DFT results

- Ta3Mo5 (space group P-4m2): r²SCAN+SOC mean atomic volume 16 Å^3/atom
- Cd2PbS2Te (space group Imm2): WC hole conductivity effective mass (directional harmonic mean) 0.810 m_0
- Al5N2P3 (space group R3m), -2.4% [11-20] uniaxial strain: BEEF-vdW lowest zone-centre optic mode frequency (negative when imaginary) 77.43 cm⁻¹
- In2B2AsP3 (space group P3m1): PET-OMAD-S (machine-learned potential) (remark: without LO-TO splitting) highest Γ-point phonon frequency 803 cm⁻¹